Simulation summary

AuCuO4Tl [C2/c] was studied in r²SCAN, where its density equals 10.46 g/cm^3, its formation energy with respect to competing phases equals -11 meV per atom and its E_coh per atom equals 3.56 eV/atom.
F6FePdRb [P4/nmm] was studied in r2SCAN+U, where its computed minimum direct band gap equals 2.27 eV.
Within r²SCAN, HfRuSi [Ima2] is found to have a ΔHf of -0.99 eV/atom.
Within r²SCAN, CNi2Y2 [P63/mmc] is found to have a cell volume per atom of 17.0 Å^3/atom.